DFT results

[DFT-r2SCAN] Sr2SiSeS3 (P21): electronic dielectric permittivity εel (r2SCAN meta-GGA) = 4.43